| compound | system | theory | calculated minimum direct band gap [eV] |
|---|---|---|---|
| Ga2SeS | ultrathin sheet | PBE | 2.115 |